formula & symmetry & system & functional & remark & result & measured \\
\hline
Ge2RuNbO6 & R3 & - & rVV10 & - & density of states within about 0.2 eV of the Fermi level 0.446 states/eV per atom; spin polarisation near the Fermi level -65.72 %; largest spin moment on one atom 0.587 μB & - \\
MnRu4Ga3 & R-3m & - & HSE06 hybrid DFT & not the ground state & density of states within about 0.2 eV of the Fermi level 0.567 states/eV per atom; spin polarisation near the Fermi level 59.51 %; largest spin moment on one atom 3.832 μB & - \\
ZrNbWPd & Immm & - & HSE06 hybrid DFT & - & density of states within about 0.2 eV of the Fermi level 0.596 states/eV per atom & - \\
Al2Rh & Pmmm & - & rev-vdW-DF2 & - & density of states within about 0.2 eV of the Fermi level 0.298 states/eV per atom & - \\
ZrPd2Cd & Fm-3m & - & DFT (PBEsol) & - & density of states within about 0.2 eV of the Fermi level 0.643 states/eV per atom; mean Fermi velocity 5.018 10⁵ m/s; shear modulus (Hill average) 35.84 GPa; Young's modulus (Hill average) 99.77 GPa; elastic constant C11 172.1 GPa; elastic constant C12 144.7 GPa & - \\
Ca6PtAg & Amm2 & - & AM05 & - & density of states within about 0.2 eV of the Fermi level 0.782 states/eV per atom & - \\
AlB2-type zirconium diboride & - & - & vdW-DF-cx & - & density of states within about 0.2 eV of the Fermi level 0.103 states/eV per atom & - \\
TiCo4Al3 & I4/mmm & - & SOGGA & - & density of states within about 0.2 eV of the Fermi level 0.648 states/eV per atom; spin polarisation near the Fermi level 41.26 %; largest spin moment on one atom 0.250 μB & - \\
Hf2Ti2N3 & I4/mmm & - & DFT (PBEsol) & - & density of states within about 0.2 eV of the Fermi level 0.563 states/eV per atom; shear modulus (Hill average) 125.5 GPa; Young's modulus (Hill average) 319.1 GPa; elastic constant C11 437.8 GPa; elastic constant C12 170.3 GPa; elastic constant C13 133.0 GPa & - \\
TaNbSi & Fmmm & - & DFT (PBEsol) & - & density of states within about 0.2 eV of the Fermi level 0.618 states/eV per atom; shear modulus (Hill average) 111.9 GPa; Young's modulus (Hill average) 286.1 GPa; Drude plasma energy (mean over directions) 3.165 eV; resistivity times mean free path, ρλ (mean over directions) 19.15 10⁻¹⁶ Ω m²; Poisson's ratio (Hill average) 0.279 & - \\
D022 VPt3 & I4/mmm & +0.75% uniaxial strain along [110] & optB88-vdW & - & density of states within about 0.2 eV of the Fermi level 0.946 states/eV per atom; mean Fermi velocity 3.042 10⁵ m/s; spin polarisation near the Fermi level 31.02 %; largest spin moment on one atom 0.652 μB & unstrained VPt3 (phase not stated): ordered moment 1 μB (for V, 1.7 K, atomically ordered) \\
Sn2Si2CGe3 & Pmm2 & - & HISS & - & density of states within about 0.2 eV of the Fermi level 0.024 states/eV per atom & - \\
TiMo2Cr & P4/mmm & - & r2SCAN meta-GGA & - & density of states within about 0.2 eV of the Fermi level 0.757 states/eV per atom; mean Fermi velocity 5.172 10⁵ m/s & - \\
titanium diselenide & R3m & - & rVV10 & - & density of states within about 0.2 eV of the Fermi level 0.716 states/eV per atom; mean Fermi velocity 1.484 10⁵ m/s & - \\
Ta2WMoP4 & P3m1 & - & DFT (PBEsol) & - & density of states within about 0.2 eV of the Fermi level 0.416 states/eV per atom; shear modulus (Hill average) 141.3 GPa; Young's modulus (Hill average) 351.8 GPa; elastic constant C11 331.7 GPa; elastic constant C12 133.7 GPa; elastic constant C13 179.5 GPa & - \\
B1 zinc(II) selenide & - & biaxial ε_∥ = +3%, (001) plane & DFT (PBEsol) & - & density of states within about 0.2 eV of the Fermi level 0.356 states/eV per atom; mean Fermi velocity 4.688 10⁵ m/s; energy relative to the unstrained cell 13.75 meV/atom; mean in-plane stress, positive in tension 3.739 GPa & - \\
titanium arsenide & P63/mmc & uniaxially strained by +1.5% along [11-20] & DFT (PBEsol) & - & density of states within about 0.2 eV of the Fermi level 0.432 states/eV per atom; energy relative to the unstrained cell 1.719 meV/atom; uniaxial stress, positive in tension 2.150 GPa & - \\
Ni3In2Ge & P6/mmm & - & r2SCAN meta-GGA & - & density of states within about 0.2 eV of the Fermi level 0.538 states/eV per atom & - \\
Zn4SSe3 & Pmmm & - & DFT (PBEsol) & - & density of states within about 0.2 eV of the Fermi level 0.313 states/eV per atom & - \\
Fe2CoPt3 & P2/m & - & PBEsol+SOC & - & density of states within about 0.2 eV of the Fermi level 0.910 states/eV per atom; largest spin moment on one atom 2.962 μB; largest orbital moment on one atom, in size 0.079 μB & - \\
SrRhGe3 & I4mm & under an applied pressure of 10 GPa & r2SCAN meta-GGA & - & density of states within about 0.2 eV of the Fermi level 0.309 states/eV per atom & - \\
Zr3AgZn2 & P4/mmm & - & OFR2 & - & density of states within about 0.2 eV of the Fermi level 0.757 states/eV per atom & - \\
Hf4InC2As & P-6m2 & - & HSE06 hybrid DFT & - & density of states within about 0.2 eV of the Fermi level 0.334 states/eV per atom & - \\
antiperovskite tetramanganese nitride & Pm-3m & under an applied pressure of 6 GPa & PBEsol+SOC & - & density of states within about 0.2 eV of the Fermi level 1.350 states/eV per atom; largest spin moment on one atom 3.483 μB; largest orbital moment on one atom, in size 0.004 μB & Mn4N (Pm-3m) at ambient pressure: ordered moment 3.9 μB (for Mn, corner Mn site) \\